Simulation summary

Formula  System  Theory  Remark  Result
reaction chd* → cyclo[CH2CHCHCHCHCH]* + H* on Ru(0001) precovered with 0.6 cymene per nm²  1.59 nm² cell, chd: 1,3-cyclohexadiene, cymene: p-cymene  RPBE//rev-vdW-DF2  any barrier to entering the layer is left out  transition-state energy relative to the gas-phase reactant -0.29 eV
monoclinic HfO2  scandium replacing hafnium complexed with an interstitial copper atom (Sc_Hf–Cu_i), charge -1, spin 1/2, about C1 symmetry, nucleus: O with 4 Hf at 2.12 to 2.30 Å, 2.9 Å from the atom with the most spin  DFT-HSE06  this charge is never the stable one  local p-channel spin population (PAW-sphere projection) 0.031 electrons
OH-terminated α-cristobalite SiO2(101) with 4.9 single Si-OH groups per nm²  band of the Si-O stretch of OH bonded to Si (2 modes per cell) at the reacting site before the step Hf-O-H* + GaMe3 → Hf-O-GaMe2* + CH4 (earlier: HfCl4 binds at O-H and loses Cl as HCl, then H2O replaces the grafted group's Cl with OH, releasing HCl (three times)), 1.6 nm² surface cell  rev-vdW-DF2  such values missed their lab check in r2SCAN+rVV10  ω_harm (intensity-weighted mean) 919 cm-1
Si(100)-(2×1) passivated with one Cl per dimer atom (two per dimer)  etch step (*Si)SiCl3 + *Si-Cl → *Si-*Si + SiCl4(g), where the two that stay were already bonded before the step (SiCl4 leaving, with a neighbour's Cl; once the site has reacted with 2 Cl2; Ge in place of one of the site's Si neighbours), 1.18 nm² supercell  RPBE//r2SCAN+rVV10  not checked against measurements; includes the strain of a crowded layer; the atom is taken from another neighbour than the equation's  reaction energy (to separated products), optimal site found -3.79 eV